GaMoHfC in P-3m1 | DFT-r2SCAN | phonon-induced electrical resistivity parallel to the basal plane at 300 K 28.68 μΩ cm | phonon-induced electrical resistivity in the c direction at 300 K 114.7 μΩ cm | dimensionless electron–phonon coupling λel-ph 0.472 | electron mean free path at 300 K 6.327 nm
AuV₂C in R-3m | DFT-r2SCAN | phonon-induced electrical resistivity parallel to the basal plane at 300 K 16.11 μΩ cm | phonon-induced electrical resistivity in the c direction at 300 K 28.10 μΩ cm | dimensionless electron–phonon coupling λel-ph 0.337 | electron mean free path at 300 K 6.797 nm
In₂Pd₄Mg₃ in P-3m1, lattice fixed to that of Mg₃Pd₄Al₂ | DFT-r2SCAN | phonon-induced electrical resistivity parallel to the basal plane at 300 K 6.036 μΩ cm | phonon-induced electrical resistivity in the c direction at 300 K 11.07 μΩ cm | dimensionless electron–phonon coupling λel-ph 0.301 | electron mean free path at 300 K 15.75 nm
SnCu₂Ba in R-3m, lattice fixed to that of BaAu₂Sn | DFT-r2SCAN | phonon-induced electrical resistivity parallel to the basal plane at 300 K 33.69 μΩ cm | phonon-induced electrical resistivity in the c direction at 300 K 166.8 μΩ cm | dimensionless electron–phonon coupling λel-ph 0.492 | electron mean free path at 300 K 6.035 nm
InLiHf₂ in P4/mmm | DFT-r2SCAN | phonon-induced electrical resistivity parallel to the basal plane at 300 K 31.97 μΩ cm | phonon-induced electrical resistivity in the c direction at 300 K 30.39 μΩ cm | dimensionless electron–phonon coupling λel-ph 0.214 | electron mean free path at 300 K 8.104 nm
AlNbZrC in P-6m2 | DFT-r2SCAN | phonon-induced electrical resistivity parallel to the basal plane at 300 K 34.05 μΩ cm | phonon-induced electrical resistivity in the c direction at 300 K 60.05 μΩ cm | dimensionless electron–phonon coupling λel-ph 0.385 | electron mean free path at 300 K 6.116 nm
molybdenum monoarsenide in P-6m2, uniaxially strained by -1% along [0001] | DFT-PBEsol | phonon-induced electrical resistivity parallel to the basal plane at 300 K 14.74 μΩ cm | phonon-induced electrical resistivity in the c direction at 300 K 10.86 μΩ cm | dimensionless electron–phonon coupling λel-ph 0.253 | electron mean free path at 300 K 9.499 nm
Ni₃La₂P₄ in P-4m2 | DFT-r2SCAN | phonon-induced electrical resistivity parallel to the basal plane at 300 K 42.27 μΩ cm | phonon-induced electrical resistivity in the c direction at 300 K 65.11 μΩ cm | dimensionless electron–phonon coupling λel-ph 0.458 | electron mean free path at 300 K 5.339 nm